Simulation summary

wz-AlN with a cation-site Lu concentration of 8.33%, stress-free, one quasi-random Al44Lu4N48 cell, single domain by HSE (remark: not checked against measurements) → stiffness matrix element C11 366 GPa, stiffness matrix element C12 142 GPa, stiffness matrix element C13 118 GPa, stiffness matrix element C33 326 GPa, stiffness matrix element C44 113 GPa
Mg-Zr co-doped wurtzite GaN with 16.7% Mg and 16.7% Zr on the cation sites, stress-free, one quasi-random Ga32Mg8Zr8N48 cell, single domain by GGA-PBEsol (remark: not checked against measurements) → stiffness matrix element C11 266 GPa, stiffness matrix element C12 126 GPa, stiffness matrix element C13 107 GPa, stiffness matrix element C33 230 GPa, stiffness matrix element C44 72 GPa
carbon-doped Hf0.5Zr0.5O2 in the polar Pca2_1 phase, C on 6.25% of cation sites, stress-free, one quasi-random Hf15Zr15C2O64 cell, single domain, axis 1 the long one and 3 along the polarization as counted from fluorite by r2SCAN+rVV10 (remark: not checked against measurements) → stiffness matrix element C11 354 GPa, stiffness matrix element C22 365 GPa, stiffness matrix element C33 376 GPa, stiffness matrix element C23 126 GPa, stiffness matrix element C13 114 GPa, stiffness matrix element C12 133 GPa
wurtzite AlN with Mg on 12.5% of the cation sites and Zr on 12.5% of the cation sites, with the dopants filling whole columns along c, stress-free, Al36Mg6Zr6N48 cell, single domain by GGA-PBEsol (remark: not checked against measurements) → stiffness matrix element C11 312 GPa, stiffness matrix element C12 141 GPa, stiffness matrix element C13 114 GPa, stiffness matrix element C33 265 GPa, stiffness matrix element C44 98 GPa
cation-deficient wurtzite Al0.67Sc0.33N with 2.08% of cation sites vacant to compensate O on 6.25% of anion sites, stress-free, one quasi-random Al31Sc16N45O3 cell, single domain by HSE (remark: not checked against measurements) → stiffness matrix element C11 301 GPa, stiffness matrix element C12 145 GPa, stiffness matrix element C13 124 GPa, stiffness matrix element C33 205 GPa, stiffness matrix element C44 100 GPa
polar orthorhombic (Pca21) HfO2 with Si on 3.12% of the cation sites and uncompensated vacancies on 1.56% of the O sites, stress-free, one quasi-random Hf31SiO63 cell, single domain, axis 1 the long one and 3 along the polarization as counted from fluorite by GGA-PBEsol (remark: not checked against measurements) → stiffness matrix element C11 370 GPa, stiffness matrix element C22 389 GPa, stiffness matrix element C33 375 GPa, stiffness matrix element C23 133 GPa, stiffness matrix element C13 114 GPa, stiffness matrix element C12 149 GPa
polar orthorhombic (Pca21) ZrO2 with B on 12.5% of the cation sites and compensating vacancies on 3.12% of the O sites, stress-free, one quasi-random Zr28B4O62 cell, single domain, axis 1 the long one and 3 along the polarization as counted from fluorite by GGA-PBEsol (remark: not checked against measurements; the polar phase is strongly distorted) → stiffness matrix element C11 284 GPa, stiffness matrix element C22 283 GPa, stiffness matrix element C33 328 GPa, stiffness matrix element C23 96 GPa, stiffness matrix element C13 96 GPa, stiffness matrix element C12 95 GPa
wz-Al0.75Sc0.25N with a cation-site Ga concentration of 8.33%, (0001) film at +1% biaxial strain, one quasi-random Al32Sc12Ga4N48 cell, single domain by LDA (remark: not checked against measurements) → stiffness matrix element C11 314 GPa, stiffness matrix element C12 147 GPa, stiffness matrix element C13 133 GPa, stiffness matrix element C33 213 GPa, stiffness matrix element C44 106 GPa
wz-AlN with a cation-site La concentration of 33.3%, (0001) film at 0% biaxial strain, one quasi-random Al32La16N48 cell, single domain by GGA-PBEsol (remark: not checked against measurements) → stiffness matrix element C11 188 GPa, stiffness matrix element C12 107 GPa, stiffness matrix element C13 100 GPa, stiffness matrix element C33 225 GPa, stiffness matrix element C44 40 GPa
wurtzite AlN with Sc on 8.33% of the cation sites, (0001) film at -2% biaxial strain, one quasi-random Al44Sc4N48 cell, single domain by LDA (remark: not checked against measurements) → stiffness matrix element C11 398 GPa, stiffness matrix element C12 173 GPa, stiffness matrix element C13 128 GPa, stiffness matrix element C33 375 GPa, stiffness matrix element C44 99 GPa
cation-deficient wurtzite Al0.75Sc0.25N with 2.08% of cation sites vacant to compensate Ge on 6.25% of cation sites, stress-free, one quasi-random Al32Sc12Ge3N48 cell, single domain by r²SCAN (remark: not checked against measurements) → stiffness matrix element C11 318 GPa, stiffness matrix element C12 140 GPa, stiffness matrix element C13 114 GPa, stiffness matrix element C33 244 GPa, stiffness matrix element C44 98 GPa
Li-Hf co-doped wurtzite AlN with 4.17% Li and 8.33% Hf on the cation sites, stress-free, one quasi-random Al42Hf4Li2N48 cell, single domain by r2SCAN+rVV10 (remark: not checked against measurements) → stiffness matrix element C11 356 GPa, stiffness matrix element C12 136 GPa, stiffness matrix element C13 115 GPa, stiffness matrix element C33 312 GPa, stiffness matrix element C44 109 GPa
wurtzite-type Al0.75Sc0.25N doped with titanium on 8.33% of the cation sites and carbon on 8.33% of the anion sites, stress-free, one quasi-random Al32Sc12Ti4C4N44 cell, single domain by LDA (remark: not checked against measurements) → stiffness matrix element C11 315 GPa, stiffness matrix element C12 164 GPa, stiffness matrix element C13 140 GPa, stiffness matrix element C33 198 GPa, stiffness matrix element C44 106 GPa
wurtzite AlN with Be on 2.08% of the cation sites and O on 2.08% of the anion sites, stress-free, one quasi-random Al47BeN47O cell, single domain by r²SCAN (remark: not checked against measurements) → stiffness matrix element C11 400 GPa, stiffness matrix element C12 135 GPa, stiffness matrix element C13 104 GPa, stiffness matrix element C33 381 GPa, stiffness matrix element C44 122 GPa
cation-deficient wurtzite ZnO with 4.17% of cation sites vacant to compensate Ge on 4.17% of cation sites, stress-free, one quasi-random Zn44Ge2O48 cell, single domain by GGA-PBEsol (remark: not checked against measurements; the gap is narrow, which makes responses unsure) → stiffness matrix element C11 175 GPa, stiffness matrix element C12 103 GPa, stiffness matrix element C13 90 GPa, stiffness matrix element C33 187 GPa, stiffness matrix element C44 34 GPa
polar orthorhombic (Pca21) Hf0.5Zr0.5O2 with Ca on 3.12% of the cation sites and compensating vacancies on 1.56% of the O sites, (111) film at +1% biaxial strain, one quasi-random Zr16Hf15CaO63 cell, single domain, axis 1 the long one and 3 along the polarization as counted from fluorite by GGA-PBEsol (remark: not checked against measurements) → stiffness matrix element C11 333 GPa, stiffness matrix element C22 366 GPa, stiffness matrix element C33 366 GPa, stiffness matrix element C23 121 GPa, stiffness matrix element C13 104 GPa, stiffness matrix element C12 131 GPa
In-Y co-doped wurtzite AlN with 4.17% In and 4.17% Y on the cation sites, stress-free, one quasi-random Al44In2Y2N48 cell, single domain by r²SCAN (remark: not checked against measurements) → stiffness matrix element C11 369 GPa, stiffness matrix element C12 137 GPa, stiffness matrix element C13 109 GPa, stiffness matrix element C33 350 GPa, stiffness matrix element C44 111 GPa
wz-Ga0.75Sc0.25N with a cation-site Y concentration of 8.33%, stress-free, one quasi-random Ga32Sc12Y4N48 cell, single domain by HSE (remark: not checked against measurements) → stiffness matrix element C11 276 GPa, stiffness matrix element C12 139 GPa, stiffness matrix element C13 118 GPa, stiffness matrix element C33 227 GPa, stiffness matrix element C44 78 GPa
polar orthorhombic (Pca21) ZrO2 with Ga on 6.25% of the cation sites and compensating vacancies on 1.56% of the O sites, (111) film at +1% biaxial strain, one quasi-random Zr30Ga2O63 cell, single domain, axis 1 the long one and 3 along the polarization as counted from fluorite by r²SCAN (remark: not checked against measurements) → stiffness matrix element C11 274 GPa, stiffness matrix element C22 362 GPa, stiffness matrix element C33 378 GPa, stiffness matrix element C23 123 GPa, stiffness matrix element C13 82 GPa, stiffness matrix element C12 101 GPa
wurtzite AlN with Sr on 25% of the cation sites and Ti on 25% of the cation sites, stress-free, one quasi-random Al24Sr12Ti12N48 cell, single domain by GGA-PBEsol (remark: not checked against measurements) → stiffness matrix element C11 213 GPa, stiffness matrix element C12 118 GPa, stiffness matrix element C13 95 GPa, stiffness matrix element C33 179 GPa, stiffness matrix element C44 65 GPa
wz-Al0.67Sc0.33N with a cation-site B concentration of 2.08%, stress-free, one quasi-random Al31Sc16BN48 cell, single domain by r2SCAN+rVV10 (remark: not checked against measurements) → stiffness matrix element C11 308 GPa, stiffness matrix element C12 150 GPa, stiffness matrix element C13 134 GPa, stiffness matrix element C33 208 GPa, stiffness matrix element C44 104 GPa
wurtzite Al0.67Sc0.33N with Zn on 4.17% of the cation sites and Hf on 4.17% of the cation sites, stress-free, one quasi-random Al28Sc16Hf2Zn2N48 cell, single domain by LDA (remark: not checked against measurements) → stiffness matrix element C11 298 GPa, stiffness matrix element C12 161 GPa, stiffness matrix element C13 144 GPa, stiffness matrix element C33 163 GPa, stiffness matrix element C44 98 GPa
cerium-doped ZrO2 in the polar Pca2_1 phase, Ce on 6.25% of cation sites, (111) film at -2% biaxial strain, one quasi-random Zr30Ce2O64 cell, single domain, axis 1 the long one and 3 along the polarization as counted from fluorite by r²SCAN (remark: not checked against measurements) → stiffness matrix element C11 389 GPa, stiffness matrix element C22 395 GPa, stiffness matrix element C33 382 GPa, stiffness matrix element C23 137 GPa, stiffness matrix element C13 128 GPa, stiffness matrix element C12 162 GPa
tellurium-doped Hf0.5Zr0.5O2 in the polar Pca2_1 phase, Te on 3.12% of cation sites, stress-free, one quasi-random Zr16Hf15TeO64 cell, single domain, axis 1 the long one and 3 along the polarization as counted from fluorite by HSE (remark: not checked against measurements) → stiffness matrix element C11 357 GPa, stiffness matrix element C22 399 GPa, stiffness matrix element C33 393 GPa, stiffness matrix element C23 128 GPa, stiffness matrix element C13 102 GPa, stiffness matrix element C12 138 GPa